DD-RSH-CAM gives W on Y's site in rhombohedral YOF (R-3m) a FWHM at 300 K of the luminescence from hole capture by a centre of charge +1 of 0.83 eV.
HSE06 on r2SCAN geometries predicts that an O atom (bonded to 3 In and 1 Zn; 3.07 Å from the defect) at an O vacancy (charge 0; the missing O was bonded to 3 In; nearest metals In at 1.4 Å, In at 2.1 Å, In at 2.4 Å, In at 3.3 Å and In at 3.3 Å) in amorphous indium zinc oxide with an atomic In:Zn ratio of 2:1 (remark: such values missed their lab check; a learned potential made the glass) has an oxygen-17 quadrupolar coupling C_Q of -2.20 MHz.
LC-ωPBE-D3(BJ)/SMD//B3LYP-D4 gives water attack facilitated by H$_{3}$PO$_{4}$(aq) on the SiN_x model cluster Si(NHSiH$_{3}$)(OH)$_{2}$-NHSiH$_{3}$ with rupture of the Si–N bond (extra explicit waters: 3, etchant: 1 M, mechanism: associative) (remark: this method missed its lab check) a G$_{rel}$ of the 4th TS (Si–N bond-breaking step, 25 °C, separated reactants as reference) of 20.7 kJ mol⁻¹ and a Gibbs free energy change from the separated reactants to the product complex at 25 °C of -30.1 kJ mol⁻¹.
PW6B95-D3(BJ)//ωB97X-D3(BJ) gives the oxidative addition reaction Ir(acac)(CO) + H$_{2}$ → IrH$_{2}$(acac)(CO) in the gas phase (acac: acetylacetonate) (remark: the same calculation in ωB97M-V missed its lab check on transition metals' reaction enthalpies) an enthalpy change of the reaction at 298 K of -180.3 kJ mol⁻¹.
HSE06-D3(BJ)//r2SCAN+rVV10 predicts that the reaction Al* + 3 F* + 2 SiH4(g) → Al vacancy + AlH2F(g) + 2 SiH3F(g) at a top Al atom (originally bonded to 2 O and 2 F) on a-Al$_{2}$O$_{3}$ with an areal fluorine density of 7.2×10¹⁴ cm⁻² (in-plane supercell area: 1.11 nm2) (remark: r2SCAN+rVV10 missed its lab check on which materials etch; one patch of a glass that a learned potential made; the surface is metastable, as it has a lower form) has a ΔE$_{overall}$ per atom removed of 4.33 eV.
RPBE on rescaled r2SCAN geometries predicts that an interstitial O atom (O$_{\mathrm{i}}$) in Al3 Ni2 (P$\bar{3}$m1, trigonal) (at 1 bar O$_{2}$, assuming no compound formation) (remark: not checked against measurements; beyond the dilute limit, so only a formal value) has a log10 of the oxygen solubility (atoms per host atom) at 100 °C of 23.5, a log10 of the oxygen solubility (atoms per host atom) at 400 °C of 11.2 and a log10 of the oxygen solubility (atoms per host atom) at 800 °C of 5.6.
harmonic transition-state theory on optB88-vdW//rev-vdW-DF2 predicts that the reaction HCOOH* + F* → HCOO* + HF* on Mo(110) precovered with 7.1 F per nm² (1.12 nm² cell) (remark: the same calculation in rev-vdW-DF2 missed its lab check on clean surfaces' barriers; the layer rearranges into a higher form than its reference, and a lower one may exist; an adsorbed state may be short-lived) has a log₁₀(k_−1/s⁻¹), reverse step, per site with θ = 1 for each reacting adsorbate, T = 300 °C of 12.8.
r2SCAN gives an In atom (bonded to 5 O; 2.82 Å from the defect) at interstitial H (charge -1; as a hydroxyl; nearest metals Ga at 2.4 Å, In at 2.5 Å, Zn at 2.5 Å, In at 2.8 Å and In at 2.8 Å) in amorphous InGaZnO$_{4}$ quenched at 270 K/ps (remark: not checked against measurements; a learned potential made the glass; metals trap two of the electrons, and in HSE06 such forms are almost never as stable as charge +1; includes a lasting rearrangement of the glass; without the cell's charged background, about 0.2 eV higher per unit of positive charge; with the core hole its sign may differ) an initial-state In 1s binding energy relative to the average for indium in the defect-free film of -0.15 eV and a defect-induced initial-state shift in the In 1s binding energy of the same atom of -0.19 eV.
HSE06 on r2SCAN geometries gives an O atom (neighbours Zn at 1.88 Å (which has 4 O), Zn at 2.02 Å (3 O), Zn at 2.05 Å (4 O), In at 2.24 Å (5 O); 2.55 Å from the defect) at interstitial H (charge 0; as H on metal; nearest metals Zn at 1.6 Å, Zn at 2.1 Å, Zn at 2.8 Å, Zn at 3.2 Å and In at 3.3 Å) in amorphous In-Ga-Zn oxide (In:Ga:Zn = 1:1:2) (remark: a learned potential made the glass; the structure isn't a minimum in HSE06; this form is never the stable one in HSE06) a ¹⁷O Fermi contact term of -43.7 MHz, a principal ¹⁷O hyperfine coupling constant of smallest magnitude of -17.5 MHz, a principal ¹⁷O HFCC (middle in magnitude) of -18.2 MHz and a ¹⁷O hyperfine coupling A$_{zz}$ (largest-magnitude principal value) of -95.3 MHz.
r2SCAN+rVV10 predicts that a free-standing (100) slab of polar orthorhombic (Pca21) Hf$_{0.5}$Zr$_{0.5}$O$_{2}$ with 5 cation layers (polar axis along c, alternating Hf and Zr planes, clean surfaces) (remark: not checked against measurements) has a surface energy σ (mean of both faces) of 1.86 J/m², a total energy relative to the bulk m-phase (P21/c) of 630.0 meV per cation, a ΔE$_{bulk}$ of the parent phase relative to the m-phase (P21/c) of 38.7 meV per cation and a vacuum level difference between the polar faces (positive minus negative) of -0.13 eV.
r2SCAN+rVV10 gives a reconstructed, initially clean β-Ga$_{2}$O$_{3}$(010) slab with 2 F substituted for each of 7.3 O atoms per nm² (in-plane supercell area: 1.37 nm2) (remark: a rebuilt layer, which a real surface needn't reach) a ΔV$_{vac}$ relative to the unmodified surface, referenced to the bulk-like potential in the slab interior of 0.40 eV.
r2SCAN+rVV10 gives the hydroxylated (0001) surface of α-quartz SiO$_{2}$, initially with 9.7 geminal silanol groups nm⁻², after adsorbing 0.7 HCl nm⁻² (in-plane supercell area: 1.44 nm2) (remark: from a provisional projection) an average Cl–H ICOHP of added Cl bonded to 1 H of -7.37 eV and a mean Cl-H bond order (ICOBI) for added Cl bonded to 1 H of 0.79.
ωB97M-V//ωB97X-D3(BJ) gives rearranged WOS$_{2}$⁺ → WS$_{2}$ + O⁺ (gas phase) (remark: not checked against measurements; a ground state's spin is unsure) an energy of dissociation at 0 K of 11.03 eV.
PBEsol (partly with r2SCAN force constants) + T-matrix and Boltzmann transport gives substitutional Pt (Pt$_{\mathrm{Ge}}$) in diamond-cubic germanium (neutral point defects, number density 1·10²⁰ cm⁻³) (remark: the same calculation in r2SCAN missed its lab check; rough, as its electronic state depends on the k-points; the host's gap nearly or wholly closes in this functional; rough, as an atom is too loosely held to be harmonic; the force constants are rough) a phonon thermal conductivity at 300 K with the defect's mass mismatch but unchanged force constants of 34.1 W m⁻¹ K⁻¹ and a lattice thermal conductivity at 300 K with defect scattering from force-constant changes only of 16.5 W m⁻¹ K⁻¹.
LAK on r2SCAN geometries gives an In atom (bonded to 5 O at 2.05 to 2.20 Å) in amorphous indium gallium oxide with an atomic In:Ga ratio of 1:1 (sample 2, generated by quenching, no defect introduced) (remark: such values missed their lab check, which had only other elements; a learned potential made the glass) a ¹¹⁵In nuclear quadrupole coupling constant (C_Q) of -143 MHz.
PBE0-D3(BJ)//ωB97X-D3(BJ) predicts that the gas-phase ion-pair formation e⁻ + WOCl4(OMe2) → WOCl3(OMe2)⁺ + Cl⁻ + e⁻ (remark: not checked against measurements) has a thermochemical threshold at 0 K of 6.67 eV.
LAK gives Ag1 Mo6 S8 (R$\bar{3}$, rhombohedral) (r2SCAN lattice parameters and atomic positions) a v$_{F}$ (Fermi-surface average) of 2.13 ×10⁵ m/s.
r2SCAN+rVV10 on rev-vdW-DF2 geometries predicts that an ordered monolayer of the thiol C11H24OS (R-SH → RS* + H*, R = 11-hydroxyundecyl, H* on a surface anion) on bare anatase TiO2(101) (3.45 molecules per nm², 2 per cell) (remark: this kind of calculation missed its lab check; such changes were mostly too negative; protons moved, so the layer isn't quite the equation's product) has a work function shift ΔΦ on coating (vacuum-level step, excluding band bending) of -0.76 eV.
ωB97X-D3(BJ) predicts that the transition state of the gas-phase oxygen transfer MoOCl4 + CO → MoCl4 + CO2 (triplet path) has a magnitude of ν$_{imag}$ of 469 cm^-1, a sum of Hirshfeld atomic charges Σq over the fragment from reactant 1 of -0.14 e and a total spin population on the atoms of the first reactant of 1.72.
harmonic transition-state theory on RPBE//rev-vdW-DF2 gives the reaction CH3N(C)CH3* → N(CH3)2* + C* on Al/Rh-terminated RhAl(110) a log₁₀ of the forward rate constant k$_{f}$ (s⁻¹) at 200 °C of -7.8, a log₁₀ of the forward rate constant k$_{f}$ (s⁻¹) at 300 °C of -4.3, a log₁₀ of the forward rate constant k$_{f}$ (s⁻¹) at 400 °C of -1.8 and a log₁₀(k_−1/s⁻¹), reverse step, per site with θ = 1 for each reacting adsorbate, T = 300 °C of 13.1.
scalar-relativistic r2SCAN gives an isolated pair of neutral Ni and Zr atoms (lowest electronic state found, relative to the separate atoms) (remark: not checked against measurements) an interaction energy at a separation of 0.25 Å of 11328.9 eV, an interaction energy at a separation of 0.3 Å of 7328.7 eV, an interaction energy at a separation of 0.35 Å of 4888.8 eV, an interaction energy at a separation of 0.4 Å of 3408.1 eV, an interaction energy at a separation of 0.45 Å of 2431.6 eV and an interaction energy at a separation of 0.5 Å of 1772.7 eV.
rev-vdW-DF2//r2SCAN+rVV10 predicts that the reaction Si2H6(g) → Si2H5* + H* (dissociative adsorption; Si2H5 goes to the Ga atom and H to the Si atom) at the two atoms of one dimer (bare Si and bare Ga) on clean Si(001)-(2×1) surface (2.36 nm² simulation cell) (remark: not checked against measurements) has a pre-reaction adsorption energy, negative when bound of -0.54 eV and an energy change from the separated reactants to the product, at the best site located of -1.69 eV.
r2SCAN gives an In atom (neighbours O at 2.11, 2.14, 2.15, 2.21, 2.34 and 2.40 Å; nearest metal In at 3.24 Å; 2.05 Å from the defect) at an O vacancy (charge +2; the missing O was bonded to 2 In and 1 Ga; nearest metals In at 2.1 Å, Ga at 2.4 Å, In at 2.8 Å, In at 3.1 Å and In at 3.5 Å) in amorphous indium gallium oxide with an atomic In:Ga ratio of 3:1 (remark: such values missed their lab check, which had only other elements; a learned potential made the glass; includes a lasting rearrangement of the glass) a ¹¹⁵In nuclear quadrupole coupling constant (C_Q) of 129 MHz and a η (EFG) of 0.64.
r2SCAN ΔSCF on r2SCAN+rVV10 geometries gives a C atom (in C12H15HfO; bonded to 3 C and Hf; one of 2 alike) of the adsorbed product of the step O-Hf(MeCp)2(OMe)* + H2O → O-Hf(MeCp)2(OH)* + MeOH (earlier: Hf(MeCp)2Me(OMe) binds at O-H and loses Me as CH4) on OH-terminated m-HfO$_{2}$($\bar{1}$11) (terminal OH: 2.3 nm⁻², bridging OH: 2.3 nm⁻²) (surface concentration Γ = 0.76 nm⁻²) (remark: its lab check passed, but had no case like this; the product may have lower forms) a C 1s core ionization energy (relative to the vacuum level of the surface with no adsorbate, calibrated using one experimental peak) of 289.88 eV.